Task: estimate the HSE06 result for rhombohedral Pb$_3$Sn$_2$Se$_2$Te$_3$ (R3m).
Answer: ΔH$_f$ -0.44 eV atom⁻¹

Task: estimate the WC result for the (11-20) surface of In4GaTe3Se2 (R-3m) (8.4 Å film) (remark: doubtful: it includes the strain energy of another functional's geometry).
Answer: surface energy γ 0.37 J m⁻²

Task: estimate the HISS result for the (010) surface of TaMoSi (Ima2) (9.0 Å film).
Answer: calculated band gap E$_g$ 0.00 eV

Q: What does vdW-DF-C09 give for a monoclinic RbGeF$_2$Cl(010) slab (P2$_1$/m) (15.0 Å thick film)?
A: The ionisation energy is 5.79 eV.

Task: estimate the HSE06 result for rhombohedral Li$_2$CaMgCl$_6$ (R3).
Answer: calculated largest energy gap near the Fermi level 7.081 eV and calculated highest occupied to lowest unoccupied eigenvalue gap 7.081 eV

Task: estimate the r2SCAN result for cobalt substituting for aluminum (Co$_\text{Al}$) in monoclinic AgCdAlTe$_3$ (Cm) (sublattice concentration 1/6).
Answer: lattice parameter a 14.92 angstrom, unit-cell parameter b 4.392 angstrom, lattice parameter c 6.504 angstrom, mean distance between the dopant and its 4 nearest neighbours 2.599 angstrom and relative change in volume per atom -0.849 %

Q: What does r2SCAN give for rhenium substituting for lithium (Re$_\text{Li}$) in alpha-Li$_2$O (sublattice concentration 1/32)?
A: The total magnetic moment per cell is 4 μ_B and the maximum site-projected spin moment is 2.991 μ_B.

Task: estimate the MS1 result for the (100) surface of Nb8Ir (I4/mmm) (9.7 Å film).
Answer: density of states within about 0.2 eV of the Fermi energy 1.099 states/eV per atom

Task: estimate the r2SCAN result for orthorhombic Pb$_8$Te$_7$Se (Fmm2).
Answer: enthalpy of mixing ΔH$_{mix}$ from the Cmcm end members PbTe and PbSe 5.684 meV per atom

Task: estimate the HSE06 result for a trigonal CoAg$_2$Cu$_3$(10$\bar{1}$0) slab (P$\bar{3}$m1) (4.6 Å thick film) (remark: doubtful: the cells may be in different spin or electronic states, so their differences needn't come from the stated change).
Answer: net spin moment 0.34 μ_B/atom

Q: What does HSE06 give for Co8LiZn3Ge4 (I4/mmm)?
A: The calculated band gap E$_g$ is 0.00 eV.

Task: estimate the r2SCAN result for tin substituting for indium (Sn$_\text{In}$) in monoclinic Mg$_5$ZnIn$_2$ (C2/m) (sublattice concentration 1/8).
Answer: substitutional energy 0.09 eV

Task: estimate the PBEsol result for tin substituting for yttrium (Sn$_\text{Y}$) in monoclinic Y$_2$C$_3$N$_6$ (C2/m) (sublattice concentration 1/6).
Answer: substitutional energy 6.39 eV

Q: What does r2SCAN give for yttrium substituting for zirconium (Y$_\text{Zr}$) in cubic ZrRu$_3$C (Pm$\bar{3}$m) (sublattice concentration 1/8)?
A: The lattice parameter a is 4.080 angstrom, the mean distance between the dopant and its 12 nearest neighbours is 2.938 angstrom and the relative change in volume per atom is 0.577 %.

Task: estimate the r2SCAN result for a neutral H interstitial in Cd3Hg5Te8 (Cm) (32-atom cell).
Answer: calculated highest occupied to lowest unoccupied eigenvalue gap 0.000 eV

Task: estimate the HSE06 result for HfZr2Zn3 (P4/mmm).
Answer: calculated band gap E$_g$ 0.00 eV

Q: What does PBEsol give for rhombohedral LaAlB$_2$O$_6$ (R$\bar{3}$)?
A: The shear modulus (VRH average) is 58.15 GPa, the aggregate Young's modulus Y (VRH) is 155.6 GPa, the elastic stiffness coefficient c$_{11}$ is 331.1 GPa and the elastic stiffness coefficient c$_{12}$ is 125.0 GPa.

Task: estimate the HSE06 result for monoclinic Au$_3$Sn$_2$Ge$_2$ (C2/m).
Answer: calculated band gap E$_g$ 0.00 eV

Q: What does HSE06 give for cubic BaAuGa (P2$_1$3) (remark: doubtful: it includes the strain energy of another functional's geometry)?
A: The ΔH$_f$ is -0.67 eV atom⁻¹.

Q: What does r2SCAN+D3(BJ)-ATM give for trigonal CaSnTeO$_6$ (P312)?
A: The hole effective mass (harmonic mean over directions) is 3.643 m₀.

Task: estimate the r2SCAN result for lead substituting for tin (Pb$_\text{Sn}$) in tetragonal La$_3$Sn$_4$Bi (I4/mcm) (sublattice concentration 1/16).
Answer: density of states within about 0.4 eV of the Fermi energy 0.530 states/eV per atom

Task: estimate the MACE-MPA-0 (machine-learned potential) result for a neutral phosphorus vacancy (V$_\text{P}$) (site 1 of 4) in trigonal Ga$_3$Al$_3$P$_4$As$_2$ (P3m1) (relative to the pure elements, supercell of 48 atoms).
Answer: defect formation enthalpy ΔH$_f$ 2.85 eV

Q: What does LDA give for gallium substituting for zinc (Ga$_\text{Zn}$) in tetragonal Mg$_2$HgZnTe$_4$ (P$\bar{4}$m2) (sublattice concentration 1/4) (remark: doubtful: it includes the strain energy of another functional's geometry)?
A: The substitutional energy is 0.68 eV.

Q: What does r2SCAN give for a neutral native chlorine interstitial (Cl$_\text{i}$) in ilmenite-type NaMnCl$_3$ (30-atom supercell)?
A: The total magnetic moment per cell is 29 μ_B and the maximum site-projected spin moment is 4.562 μ_B.

Q: What does PBEsol give for a neutral nitrogen vacancy (V$_\text{N}$) (next to 5 Cr and 1 Ta) in tetragonal Ta$_2$NbCr$_5$N$_4$ (P4mm) (48-atom supercell) (remark: doubtful)?
A: The density of states within about 0.4 eV of the Fermi energy is 0.469 states/eV per atom, the spin polarization around the Fermi energy is 5.12 %, the total magnetic moment per cell is 6.217 μ_B and the maximum site-projected spin moment is 1.818 μ_B.

Q: What does r2SCANh give for triclinic In$_5$AlAs$_4$Sb$_2$ (P1)?
A: The calculated largest energy gap near the Fermi level is 0.489 eV and the calculated highest occupied to lowest unoccupied eigenvalue gap is 0.489 eV.

Q: What does r2SCAN+SOC give for tin substituting for magnesium (Sn$_\text{Mg}$) (site 3 of 3) in tetragonal Mg$_3$NbIr$_4$ (P4/mmm) (sublattice concentration 1/12)?
A: The density of states within about 0.4 eV of the Fermi energy is 0.186 states/eV per atom.

Q: What does PBE0 give for monoclinic BaCuCrTeS$_2$ (P2$_1$/m)?
A: The calculated band gap E$_g$ is 1.79 eV.

Task: estimate the HSE06 result for a neutral niobium antisite on the aluminum site (Nb$_\text{Al}$) (site 3 of 5) in monoclinic Nb$_2$MoAl$_9$ (C2/m) (36-atom supercell).
Answer: density of states within about 0.4 eV of the Fermi energy 0.256 states/eV per atom, spin polarization around the Fermi energy 0.58 %, total magnetic moment per cell 1.646 μ_B and maximum site-projected spin moment 0.562 μ_B

Task: estimate the HSE06 result for a neutral native antimony interstitial (Sb$_\text{i}$) in hexagonal EuCuSb (P6$_3$/mmc) (24-atom supercell) (remark: doubtful).
Answer: density of states within about 0.4 eV of the Fermi energy 0.264 states/eV per atom

Task: estimate the PBEsol result for gold substituting for silver (Au$_\text{Ag}$) (next to 8 Ag and 4 Cu) in tetragonal Ag$_4$Cu (I4/mmm) (sublattice concentration 1/20).
Answer: density of states within about 0.4 eV of the Fermi energy 0.256 states/eV per atom

Q: What does rVV10 give for rhodium substituting for niobium (Rh$_\text{Nb}$) in 2H-NbS$_2$ (sublattice concentration 1/8)?
A: The substitutional energy is 1.68 eV.